hydroxylated α-cristobalite SiO2(101) (single silanols, 4.9 OH/nm²), band of the O-Si stretch of SiH3 bonded to O (mixed with the Si-O stretch of O bonded to Hf and Si; symmetric Hf-O stretch of O bonded to Hf and Si; one mode per cell) at the reacting site after the step Hf-O-H* + SiH3(NiPr2) → Hf-O-SiH3* + HNiPr2 (earlier: HfCl4 binds at O-H and loses Cl as HCl, then H2O replaces the grafted group's Cl with OH, releasing HCl (three times)), 1.6 nm² per periodic cell; r2SCAN+rVV10 (remark: the product may have lower forms); average interatomic distance in the bonds that stretch 1.632 angstrom; bond-projected interatomic force constant in Cartesian coordinates 25.6 eV/Å²; contribution of the assigned motion to the band 27 %
otherwise hydrogen-terminated Si(110) surface, band of the symmetric Si-H stretch of SiH3 bonded to Si (one mode per cell) at the reacting site after the step SiH3Cl(g) → SiH3* + Cl* (at two bonded surface atoms (bare Si and bare Si)), 1.3 nm² per periodic cell; r2SCAN+rVV10 (remark: the product may have lower forms); average interatomic distance in the bonds that stretch 1.486 angstrom; bond-projected interatomic force constant in Cartesian coordinates 16.5 eV/Å²
amorphous Si3N4 with surface NH2 (4.3 nm⁻²) and NH (4.3 nm⁻²), band of the Si-N stretch of NH2 bonded to Si (mixed with the motion of the slab's own bonds; wag of NH2 bonded to Si; 6 modes per cell), 1.2 nm² per periodic cell; DFT (PBEsol) (remark: one small patch, and a learned potential made the glass); average interatomic distance in the bonds that stretch 1.740 angstrom